DFT results

low-density amorphous structure of InGaZnO4 at 5.24 grams per cubic centimetre, O atom (bonded to 1 In and 2 Ga; 2.87 Å from the defect) at an O vacancy holding two H (charge +2; as one H on metal and a hydroxyl; the missing O was bonded to 2 Ga and 1 Zn; nearest metals Ga at 1.9 Å, Ga at 1.9 Å, Zn at 2.6 Å, In at 3.6 Å and Ga at 3.8 Å); LAK on r²SCAN geometries (remark: such values missed their lab check; a learned potential made the glass; the sign means little, as η is near 1); ¹⁷O QCC (C_Q) -3.80 MHz